## h-BN (space group P63/mmc), N on B's site next to interstitial H, at the measured lattice, charge 0, spin 1/2, about Cs symmetry, nucleus: H with 1 N at 1.00 Å, part of the defect, 1.99 Å from the atom with the most spin
DD-PBE0 on HSE06 geometries results
¹H isotropic hyperfine coupling constant: 5.89 MHz
¹H dipolar hyperfine coupling T (A∥ = a_iso + 2T): 6.74 MHz
net unpaired spin inside the atomic Voronoi polyhedron: 0.012 electrons

## the aqueous oxidation of the Si-Si bond of Si(OH)3-Si(GeH3)3 (a cluster model of SiGe) by H2O2, 3 further explicit waters, etchant at 1 mol/L, multistep oxidation
ωB97M-V/C-PCM//B3LYP-D4 results
remark: this method missed its lab check; in ωB97M-V/SMD it lies below a neighboring minimum, so is no barrier from that side
free energy of TS1 (Si–O formation with H transfer) relative to the isolated reactants at 25 °C: 75.6 kJ mol⁻¹

## the reaction Rh(hfac)(CO)2* → Rh(CF3C(O)CC(CF3)O)(CO)2* + H* on Rh(211) precovered with 1.1 hfac per nm², 1.78 nm² cell, hfac: hexafluoroacetylacetonate
r2SCAN+rVV10//rev-vdW-DF2 results
remark: the same calculation in rev-vdW-DF2 missed its lab check on clean surfaces' barriers; a lower path, on which other bonds change too, may exist; the slab's lower magnetic state isn't used; it binds differently on the clean surface
transition-state energy relative to that on the clean surface, both referenced to the gas phase: 0.92 eV

## wurtzite AlN (space group P63mc), B on Al's site next to Ca on Al's site, charge 0, Cs symmetry, local vibrational mode: the 2nd highest of 2
PBEsol at r2SCAN's lattice results
remark: may lie within the host's longitudinal optical band
vibrational frequency in the harmonic approximation: 940 cm-1